ordered Sc0.25In0.5Al0.25N (R-3m) by hybrid DFT (HSE06) → theoretical band gap 2.92 eV
Ag2InKF4 (Pm) by WC → theoretical band gap 0.00 eV
RbSiH2 (C2), (100) in-plane biaxial strain of +2% by HSE03 → theoretical band gap 2.66 eV
GeO2 (Pnma) by r2SCAN+rVV10 → theoretical band gap 3.42 eV [experiment: GeO2 (rutile, P42/mnm): band gap = 4.68 eV]
L10 PdNi by mBEEF → theoretical band gap 0.00 eV
CdI2-type SiS2 (P-3m1) by rev-vdW-DF2 → theoretical band gap 1.32 eV
Nb5Ag (P4/mmm), on the lattice of Nb5Cu by DFT (LDA) → theoretical band gap 0.00 eV
Li2GeMoN4 (I-4) by DD-r2SCANH → theoretical band gap 3.28 eV
Sn3S5Se (P31m), +0.75% biaxial strain in the (0001) plane by rVV10 → theoretical band gap 0.77 eV
In4PtPd3 (Pm) by DFT (r2SCAN) → theoretical band gap 0.00 eV
NaK2P (F-43m) by hybrid DFT (HSE06) → theoretical band gap 1.66 eV
ordered KMgSb0.5P0.5 (P4mm), m/n superlattice, m = 1, n = 1 by r2SCAN+rVV10 → theoretical band gap 1.65 eV
Ca3Sc4O9 (R3) by RS-DDH → theoretical band gap 6.52 eV
TaLaBa2O6 (C2/m), (001) in-plane biaxial strain of -1% by DFT (r2SCAN) → theoretical band gap 4.13 eV
Pd3MoTi2Ge3 (Amm2) by hybrid DFT (HSE06) → theoretical band gap 0.00 eV
PbMn3 (Fm-3m), fixed Mn3Ge cell by hybrid DFT (HSE06) → theoretical band gap 0.00 eV
Al2BP2As (P3m1), (10-10) biaxial strain, ε∥ = -1.5%, ε⊥ = 0 by GW (G0W0@r2SCAN) → theoretical band gap 1.82 eV
wurtzite BeO, at a pressure of 6 GPa by hybrid DFT (HSE06) → theoretical band gap 9.82 eV [experiment: BeO (wurtzite, P63mc) at ambient pressure: band gap = 10.5 eV (approximate value)]
GaAl4N4As (Imm2) by hybrid DFT (HSE06) → theoretical band gap 0.00 eV
SbBN2 (P-4m2), fixed AlBN2 cell by DFT (r2SCAN) → theoretical band gap 0.00 eV
NbCo4Al (F-43m), +1.5% uniaxial strain along [001], other dimensions held by DFT-PBEsol → theoretical band gap 0.00 eV
CdCu2GeSeTe3 (Cm), (001) in-plane biaxial strain of -1.5% by DFT (r2SCAN) (remark: doubtful: the gap is so narrow that the bands may be crossed or inverted) → theoretical band gap 0.10 eV
ordered Mg0.2Cd0.4Zn0.4S (R3m) by r2SCAN+D3(BJ) → theoretical band gap 2.13 eV
Cd5SSeTe3 (Cm) by DFT (LDA) (remark: doubtful: the gap is so narrow that the bands may be crossed or inverted) → theoretical band gap 0.11 eV